A Zn atom (bonded to 4 O; to 5 O without the defect; 2.35 Å from the defect) at an O vacancy holding one H (charge -1; as H on metal; the missing O was bonded to 1 In and 2 Zn; nearest metals Zn at 1.9 Å, In at 2.2 Å, Zn at 2.4 Å, Ga at 3.0 Å and Zn at 3.5 Å) in a-InGaZnO4 was studied in r²SCAN (remark: such values missed their lab check; a learned potential made the glass; metals trap two of the electrons, and in HSE06 such forms are almost never as stable as charge +1), where its quadrupole coupling C_Q of ⁶⁷Zn equals -14.8 MHz and its field-gradient asymmetry η equals 0.82.

A Zn atom (bonded to 3 O; 2.45 Å from the defect) at interstitial H (charge -1; as a hydroxyl; nearest metals Ga at 2.3 Å, Zn at 2.4 Å, Zn at 2.5 Å, Ga at 2.6 Å and In at 2.8 Å) in non-crystalline In–Ga–Zn oxide with [In]:[Ga]:[Zn] = 1:1:2 was studied in HSE06 on r2SCAN geometries (remark: such values missed their lab check; a learned potential made the glass; metals trap two of the electrons, and in HSE06 such forms are almost never as stable as charge +1; includes a lasting rearrangement of the glass), where its quadrupole coupling C_Q of ⁶⁷Zn equals 53.1 MHz.